Simulation summary

Ir (space group Fm-3m, cubic), cleavage along a (111) plane doped with W at Ir sites, Γ_W = 3.91 nm⁻² (1 per 4 primitive 2D cells), cell charge q = 0, cleaved between atomic planes spaced by 2.22 Å by r2SCAN meta-GGA → rigid decohesion energy at an opening of 0.25 Å 0.584 J/m², rigid decohesion energy at an opening of 0.45 Å 1.438 J/m², rigid decohesion energy at an opening of 0.65 Å 2.307 J/m², rigid decohesion energy at an opening of 0.9 Å 3.237 J/m², rigid decohesion energy at an opening of 1.4 Å 4.448 J/m², rigid decohesion energy at an opening of 2.2 Å 5.201 J/m²
Ge(111):H, reaction GeH3SiH3(g) + H* → SiH3* + GeH4(g) (exchange with a surface group; the two bonds swap partners) at a surface Ge atom, periodic surface cell, 1.25 nm² by transition-state theory on r2SCAN+rVV10 (remark: not checked against measurements) → log10(rate/s⁻¹) per free site from the gas at 1 Torr, 300 °C -14.7, log10(rate/s⁻¹) per free site from the gas at 1 Torr, 400 °C -12.1, log10(rate/s⁻¹) per free site from the gas at 1 Torr, 500 °C -10.2, log10 of the surface reaction rate constant in s⁻¹, starting from the adsorbed state, at 300 °C -5.6, log10 of the surface reaction rate constant in s⁻¹, starting from the adsorbed state, at 400 °C -2.9
wurtzite Al0.67Sc0.33N(0001) film sandwiched between two Pt(111) electrodes under short-circuit boundary conditions, 8-cation-plane film, zigzag-chain ordered alloy, fcc Pt electrodes strained in-plane to match the film, sharp interfaces, single domain, Mo monolayer in place of the interfacial Pt plane of the top electrode, P directed away from the top interface by LDA on r2SCAN+rVV10 geometries (remark: the same calculation in HSE06 missed its lab check; an electrode reconstructed) → electron barrier Φe at the interface with negative bound polarization charge 0.55 eV, electron injection barrier at the electrode to which the polarization points 1.90 eV, Φp (P pointing away from the interface) 2.33 eV, hole barrier height for polarization directed toward the interface 0.98 eV
Si3N4 on the polar planes of Al0.25Ga0.75N, N atom (bonded to 1 H at 1.02 Å and 2 Si at 1.75 to 1.81 Å; 2.7 Å from the defect's centre; 2.2 Å into the amorphous Si3N4 from the interface at the N face (000-1) of Al0.25Ga0.75N) at an N vacancy (charge 0; spin moment 1 μB; 3.7 Å into the amorphous Si3N4 from the interface at the N face (000-1) of Al0.25Ga0.75N) in a stack by HSE06 ΔSCF (remark: atoms' shifts narrowly missed their lab check; one small model of the interface; the mean of any spin-split line; the carrier is trapped on other atoms nearby) → ΔEB(N 1s) relative to the same atom in the defect-free system -0.05 eV
Aurivillius-phase SrBi2Ta2O9 (space group Cmc21, orthorhombic), substitutional In impurity at the Bi site, μi = μi(pure element) for every species by HSE06 hybrid DFT (remark: a lower state may be missing; not checked against measurements) → ΔEf(q = -2) with the Fermi energy at the VBM 6.55 eV
clean monoclinic HfO2(-111) surface, recoil ejection of Hf from the surface, kick 25° from the outward normal at a random open azimuth to the Hf atom, which has 6 Hf-O bonds to the surface and lies 0.91 Å below the highest atom, 1.31 nm² cell at 0 K, one trajectory after a recoil of 28.91 eV, the departing fragment being the kicked atoms with any ligands that hung on them, less any that have broken away by r2SCAN molecular dynamics (remark: may be off, as the trajectory didn't conserve energy well) → surface-normal kinetic energy of the escaping fragment at 304.28 fs 1.25 eV, surface-normal kinetic energy of the escaping fragment at 346.73 fs 1.04 eV
reaction Hf(N(CH3)2)4* → Hf(CH3NCH2)(N(CH3)2)3* + H* on Si-terminated HfSi(210) (axes b < c < a) by rev-vdW-DF2 → C–H distance in the transition state, breaking bond 1.65 Å, ν_imag of the transition state (magnitude, slab frozen) 1098 cm-1, net QTAIM charge on the adsorbate in the transition state -0.80 e, ΔZPE‡ (forward) -0.19 eV
4H-SiC (space group P63mc, hexagonal), Ti–S complex (Ti_Si–S_C), 4H polytype, charge 0, spin 1, on the quasi-cubic site of C and the quasi-cubic site of Si, about C3v symmetry, nucleus: Si with 3 C at 1.84 to 1.86 Å and 1 S at 2.16 Å, 3.73 Å from the atom with the most spin, mean of 3 alike by DD-PBE0 on HSE06 geometries (remark: the isotropic part lacks core polarization) → Fermi-contact hyperfine coupling a for silicon-29 -24.8 MHz, b(²⁹Si) (A∥ = a + 2b) -1.75 MHz